Computed values

tetragonal AgZnInSe3 (space group I-42d), temperature: 300 / r2SCAN+rVV10 / lattice thermal conductivity in its best direction at 300 K by the Boltzmann equation in r2SCAN: 1.07 W/(m K) / mean lattice thermal conductivity with one isotope of each element at 300 K by the Boltzmann equation in r2SCAN: 1.03 W/(m K) / share of the heat-carrying phonons' scattering that is by four-phonon collisions at 300 K by the Boltzmann equation in r2SCAN: 33.4 % / free path beyond which half of the heat is carried at 300 K by the Boltzmann equation in r2SCAN: 12.0 nm / lattice thermal conductivity along a at 300 K by the Boltzmann equation in r2SCAN: 1.07 W/(m K) / lattice thermal conductivity along b at 300 K by the Boltzmann equation in r2SCAN: 1.07 W/(m K)
tetragonal FeCo4Al3 (space group P4/mmm) / G₀W₀@PBEsol / lifetime of electrons at 2 eV by G0W0 from PBEsol: 4.0 fs / inelastic mean free path of electrons at 2 eV by G0W0 from PBEsol: 2.6 nm / inelastic mean free path of electrons at 5 eV by G0W0 from PBEsol: 1.5 nm / lifetime of holes at 2 eV by G0W0 from PBEsol: 3.9 fs / inelastic mean free path of holes at 2 eV by G0W0 from PBEsol: 0.5 nm / ratio of majority to minority electrons' paths at 2 eV by G0W0 from PBEsol: 2.93
orthorhombic CaLaAlO4 (space group Cmcm) / MPB, on r2SCAN with the gap of HSE06 / shortest wavelength at which a waveguide's dispersion is anomalous: 557 nm
CrSi2-type TaGe2 / the Boltzmann equation for a metal (r2SCAN, scaled by Ziman's formula, with PBEsol's spin-orbit correction) / phonon-limited resistivity at 77 K by Ziman's formula in r2SCAN, with any correction for spin-orbit coupling: 6.86 μΩ cm
hexagonal Laves phase TaCr2 / DFT-r2SCAN / net moment: 0.00 μB per atom
monoclinic Sr6Y2Al4O15 (space group C2) / DFT-HSE06 / volume: 14.4 Å³ per atom
monoclinic Pr2NiZrO6 (space group P21/c) / Boltzmann equation in r2SCAN+U (remark: without scattering by spins) / ratio of the lattice thermal conductivity in r2SCAN+U at 300 K in the best direction to that in the worst: 1.2 / lattice thermal conductivity in r2SCAN+U at 300 K in the worst direction: 3.79 W/(m K) / mean lattice thermal conductivity at 300 K by the Boltzmann equation in r2SCAN+U: 4.22 W/(m K)
hexagonal Ti3C2S (space group P63/mmc) / r2SCAN+rVV10 / bulk modulus: 212 GPa
hexagonal LaAg2Zn3 (space group P6/mmm), (30-31) surface / DFT-r2SCAN / surface energy: 1.08 J/m²
rhombohedral YU2Ni9 (space group R-3m) / DFT-r2SCAN / largest atomic moment: 1.72 μB / magnetisation: 0.00 T / size of the spin polarisation at Fermi level: 0.00 % / lead of parallel spins over the best other order: -8 meV per magnetic atom
orthorhombic Hf2ZnN (space group Cmcm), (001) surface / DFT-r2SCAN / surface energy: 1.79 J/m²
Mn2VGe (space group Fm-3m) / DFT-r2SCAN / largest atomic moment: 3.50 μB / magnetisation: 1.03 T / size of the spin polarisation at Fermi level: 48 %
trigonal InSn2Te3 (space group P-3m1) / r2SCAN+rVV10, from the Fermi surface / mean plasma frequency: 3.87 eV
baddeleyite-type ScOF / HSE06, without spin-orbit coupling / computed band gap in the photodiode: 6.40 eV
ZnSnAsP (space group I212121), temperature: 300, mass of: Sn, mass: 72.6 / Boltzmann equation in r2SCAN, with Sn's mass set to 72.6 / share of the lattice thermal conductivity that is tunnelling between modes at 300 K by the Boltzmann equation in r2SCAN, with one element's mass changed: 0.56 % / share of the heat-carrying phonons' scattering that is by four-phonon collisions at 300 K by the Boltzmann equation in r2SCAN, with one element's mass changed: 9.4 % / free path beyond which half of the heat is carried at 300 K by the Boltzmann equation in r2SCAN, with one element's mass changed: 278.5 nm / lattice thermal conductivity along a at 300 K by the Boltzmann equation in r2SCAN, with one element's mass changed: 19.82 W/(m K) / lattice thermal conductivity along b at 300 K by the Boltzmann equation in r2SCAN, with one element's mass changed: 21.19 W/(m K) / lattice thermal conductivity along c at 300 K by the Boltzmann equation in r2SCAN, with one element's mass changed: 18.29 W/(m K)
TlNi2SbO6 (space group R3) / r2SCAN+U / bulk modulus: 168 GPa
tetragonal Fe5CoGa2 (space group P-4m2) / DFT-r2SCAN / net moment: 1.77 μB per atom
monoclinic Cr2TcS4 (space group C2/m) / DFT-r2SCAN (remark: the magnetic order is undecided) / net moment: 0.00 μB per atom
orthorhombic Sc12Co5Al (space group Immm), wavelength: 633, thickness: 10 / DFT-PBEsol / least plasma energy over polarisations: 1.30 eV / ratio of the second-greatest to the greatest of the three principal plasma energies: 0.88 / reflectance at 633 nm: 57 % / plasmonic quality −ε1/ε2 at 633 nm: 0.06 / lightness L*: 80 / redness a*: 0.00
orthorhombic Ba3Pd6In5 (space group Immm) / isotropic Eliashberg theory in PBEsol / superconducting temperature by isotropic Eliashberg theory: 0.4 K
Sr2Hf7O16 (space group R-3) / r2SCAN0 / net moment: 0.00 μB per atom
trigonal Sc2CoCuSn2 (space group P3m1) / r2SCAN+rVV10 / volume: 18.6 Å³ per atom
monoclinic CaAl2O4 (space group P21) / DFT-r2SCAN / computed band gap: 4.98 eV
antiperovskite Er3AlC / DFT-r2SCAN / energy of formation: -0.57 eV per atom